compound; space group; case; functional; remark; result
wurtzite GaN; P63mc; Ge on Ga's site next to Li on Ga's site, net spin 1 μB at charge 0 and 0 μB at charge -1; DD-r2SCAN + one-dimensional multiphonon theory with HSE06 coupling; "the carrier changes its orbital on the way; from an extrapolated curve; such values missed their lab check badly, and real capture can be far faster"; hole-capture cross section of the -1 charge state at 300 K, direct multiphonon process 9.6e-15 cm²
IGZO; #10; Li_Zn-Al_Zn, with its cations ordered, net spin 1 μB at charge +1 and 0 μB at charge 0; DD-r2SCAN + one-dimensional multiphonon theory with HSE06 coupling; "from an extrapolated curve; other routes probably dominate; such values missed their lab check badly, and real capture can be far faster"; hole-capture cross section of the 0 charge state at 300 K, direct multiphonon process 4.6e-17 cm²
alpha-alumina; -; As_O, net spin 0 μB at charge +3 and 1 μB at charge +2, in a metastable form at charge +3; r2SCAN + one-dimensional multiphonon theory with HSE06 coupling; "it has rearranged away from the named sites; one charge is never the lowest (negative U); the repulsion is overstated; such values missed their lab check badly, and real capture can be far faster"; hole-capture cross section of the +2 charge state at 300 K, direct multiphonon process 6.6e-21 cm²
β-gallium oxide; -; Au_Ga, on the Ga site with 6 O neighbours at a mean 2.00 Å, net spin 0 μB at charge +2 and 1 μB at charge +1; DD-r2SCAN + one-dimensional multiphonon theory with HSE06 coupling; "the host also self-traps holes; the repulsion is overstated; such values missed their lab check badly, and real capture can be far faster"; hole-capture cross section of the +1 charge state at 300 K, direct multiphonon process 9.4e-21 cm²
4H-SiC; P63mc; Ge on Si's site next to a vacancy of Si, on the hexagonal site of Si and the hexagonal site of Si, net spin 2 μB at charge 0 and 3 μB at charge -1, in a metastable form at charge 0; HISS + one-dimensional multiphonon theory with HSE06 coupling; "the same atoms are lower as another defect; may be a broken-symmetry spin state; the pair isn't bound at some charges; other routes probably dominate; such values missed their lab check badly, and real capture can be far faster"; hole-capture cross section of the -1 charge state at 300 K, direct multiphonon process 8e-23 cm²
B4 zinc oxide; -; As_O, net spin 1 μB at charge +2 and 2 μB at charge +1, in a metastable form at charge +2; DD-r2SCAN + one-dimensional multiphonon theory with HSE06 coupling; "one charge is never the lowest (negative U); a lower electronic state was found; such values missed their lab check badly, and real capture can be far faster"; hole-capture cross section of the +1 charge state at 300 K, direct multiphonon process 4.8e-18 cm²
bixbyite In2O3; Ia-3; Au on In's site, on the In site with 6 O neighbours at a mean 2.18 Å, net spin 1 μB at charge +1 and 0 μB at charge 0, in a metastable form at charge 0; r2SCAN + one-dimensional multiphonon theory with HSE06 coupling; "one charge is never the lowest (negative U); other routes probably dominate; such values missed their lab check badly, and real capture can be far faster"; electron trapping cross-section at 300 K, direct multiphonon mechanism, trap charge +1 before capture 2.7e-16 cm²
silicon-I; -; Si_i-Ge_Si, net spin 1 μB at charge +1 and 0 μB at charge 0, in a metastable form at charge 0; HSE06 + one-dimensional multiphonon theory; "one charge is never the lowest (negative U); it has rearranged away from the named sites; the carrier changes its orbital on the way; one vibration describes it poorly; from an extrapolated curve; such values missed their lab check badly, and real capture can be far faster"; "hole-capture cross section of the 0 charge state at 300 K, direct multiphonon process 9e-15 cm²; hole-capture cross section of the 0 charge state at 150 K, direct multiphonon process 1.2e-14 cm²; hole-capture cross section of the 0 charge state at 450 K, direct multiphonon process 6.9e-15 cm²; hole capture coefficient Cp at 300 K by direct multiphonon capture, initial charge state 0 1.4e-07 cm³/s; thermal activation energy of σp near 300 K, hole capture by the defect in charge state 0 -0.01 eV"
hexagonal lanthanum oxide; #164; C_La, net spin 1 μB at charge +2 and 0 μB at charge +1; DD-r2SCAN + one-dimensional multiphonon theory with HSE06 coupling; "the same atoms are lower as another defect; the host also self-traps holes; from an extrapolated curve; such values missed their lab check badly, and real capture can be far faster"; hole-capture cross section of the +1 charge state at 300 K, direct multiphonon process 1.8e-16 cm²
wurtzite aluminum nitride; #186; Os_Al, net spin 0 μB at charge +1 and 1 μB at charge 0; HSE06 + one-dimensional multiphonon theory; "from an extrapolated curve; other routes probably dominate; such values missed their lab check badly, and real capture can be far faster"; "electron trapping cross-section at 300 K, direct multiphonon mechanism, trap charge +1 before capture 6.8e-20 cm²; electron trapping cross-section at 150 K, direct multiphonon mechanism, trap charge +1 before capture 4.2e-20 cm²; electron trapping cross-section at 450 K, direct multiphonon mechanism, trap charge +1 before capture 2.2e-19 cm²; direct multiphonon electron capture coefficient at 300 K for the defect in charge state +1 1.4e-12 cm³/s; local Arrhenius activation energy of the electron-capture cross-section σn at about 300 K, trap charge +1 before capture 0.05 eV"
HZO; #7; V_O-Sc_Hf, on the O site with 2 Hf + 1 Zr neighbours at a mean 2.11 Å, net spin 0 μB at charge +1 and 1 μB at charge 0; DD-r2SCAN + one-dimensional multiphonon theory with HSE06 coupling; such values missed their lab check badly, and real capture can be far faster; electron trapping cross-section at 300 K, direct multiphonon mechanism, trap charge +1 before capture 3.7e-15 cm²
m-hafnium oxide; -; Ti_Hf-Mg_Hf, net spin 0 μB at charge 0 and 1 μB at charge -1, in a metastable form at charge -1; HISS + one-dimensional multiphonon theory with HSE06 coupling; "one charge is never the lowest (negative U); such values missed their lab check badly, and real capture can be far faster"; electron trapping cross-section at 300 K, direct multiphonon mechanism, trap charge 0 before capture 8.6e-19 cm²
zinc-blende GaP; F-43m; Sn on P's site, net spin 1 μB at charge 0 and 0 μB at charge -1; HISS + one-dimensional multiphonon theory with HSE06 coupling; "from an extrapolated curve; other routes probably dominate; such values missed their lab check badly, and real capture can be far faster"; hole-capture cross section of the -1 charge state at 300 K, direct multiphonon process 6.3e-16 cm²